Bi2Sb4O8S (P-1) by SevenNet-0 (machine-learned potential) -> incompressibility 17 GPa
Ba2Au (I4/mmm) by MACE-MPA-0 (machine-learned potential) (remark: without LO-TO splitting) -> maximum zone-center phonon frequency (no LO-TO splitting) 88 cm^-1
Cd2Zn2SSe3 (Amm2) by GGA-PBEsol (remark: doubtful) -> static relative permittivity 10.8
Ba2ErBiO6 (Fm-3m) by r²SCAN -> formation enthalpy -2.65 eV atom⁻¹